{"formula": "chromium phosphide (CrP)", "sg": "I41md", "case": "in the unit cell of VP", "xc": "revTPSS", "magnetic moment per atom [μB per atom]": 0.3}